Task: estimate the r2SCAN+rVV10 with HSE06 band edges result for P63/mmc InSe(0001) on F-43m GaP(111)B.
Answer: barrier height for holes going from the film to the substrate -1.11 eV and barrier height for electrons going from the substrate to the film -2.20 eV

Task: estimate the r2SCAN+rVV10 with HSE06 band edges result for P63mc PbI2(0001) on R-3c Al2O3(0001).
Answer: barrier height for holes going from the film to the substrate -0.140 eV and barrier height for electrons going from the substrate to the film -6.14 eV

Task: estimate the r2SCAN+rVV10 with HSE06 band edges result for BaZnO2(01-12) [P3121] grown on GaAs(110) [F-43m].
Answer: barrier height for holes going from the film to the substrate -1.87 eV and barrier height for electrons going from the substrate to the film 0.806 eV

Q: What does r2SCAN+rVV10 with HSE06 band edges give for SrGa2Te4(010) [Cccm] grown on Si(111) [Fd-3m]?
A: The barrier height for holes going from the film to the substrate is -0.493 eV and the barrier height for electrons going from the substrate to the film is -0.762 eV.

Q: What does r2SCAN+rVV10 with HSE06 band edges give for I-42m NiSi3P4(100) on I-4 Cu2ZnSnS4(100)?
A: The barrier height for holes going from the film to the substrate is 0.590 eV and the barrier height for electrons going from the substrate to the film is 0.174 eV.

Q: What does r2SCAN+rVV10 with HSE06 band edges give for AlInN2(100) [Pmc21] [wurtzite (11-20)] grown on InP(110) [F-43m]?
A: The barrier height for holes going from the film to the substrate is -1.20 eV and the barrier height for electrons going from the substrate to the film is -0.0650 eV.

Task: estimate the r2SCAN+rVV10 with HSE06 band edges result for NaF(100) [Fm-3m] grown on In2O3(100) [Ia-3].
Answer: barrier height for holes going from the film to the substrate -2.17 eV and barrier height for electrons going from the substrate to the film 4.07 eV

Q: What does r2SCAN+rVV10 with HSE06 band edges give for As2Te3(201) [C2/m] grown on RbErO2(10-14) [R-3m] (remark: 4f levels left out)?
A: The barrier height for holes going from the film to the substrate is 1.04 eV and the barrier height for electrons going from the substrate to the film is -3.39 eV.

Q: What does r2SCAN+rVV10 with HSE06 band edges give for Ba2BiSbO6(10-11) [R-3] grown on AlGaN2(010) [Pmc21] [wurtzite (10-10)]?
A: The barrier height for holes going from the film to the substrate is 0.631 eV and the barrier height for electrons going from the substrate to the film is -1.06 eV.

Q: What does r2SCAN+rVV10 with HSE06 band edges give for Sc2O3(100) [Ia-3] grown on Zr3GeO8(001) [I-42m]?
A: The barrier height for holes going from the film to the substrate is 0.578 eV and the barrier height for electrons going from the substrate to the film is 0.548 eV.

Task: estimate the r2SCAN+rVV10 with HSE06 band edges result for CuCrO2(1-102) [R-3m] grown on GeTe(100) [Fm-3m].
Answer: barrier height for holes going from the film to the substrate -1.05 eV and barrier height for electrons going from the substrate to the film 1.93 eV

Q: What does r2SCAN+rVV10 with HSE06 band edges give for Pr2O3(0001) [P-3m1] grown on AgBr(111) [Fm-3m] (remark: 4f levels left out)?
A: The barrier height for holes going from the film to the substrate is -1.08 eV and the barrier height for electrons going from the substrate to the film is 2.17 eV.